Simulation summary

crystal, space group, case, functional, "near-Fermi-level density of states (DOS, window half-width ≈ 0.4 eV) [states/eV per atom]"
Al5 Mg7 Sr1, "Cm, #8", "neutral aluminum-on-magnesium antisite defect (next to 4 Al, 9 Mg and 1 Sr), periodic cell with 26 atoms", OFR2, 0.398
As6 Mo3 Nb1, "Cm, #8", "neutral arsenic vacancy (site 4 of 6), periodic cell with 30 atoms", HSE06, 0.345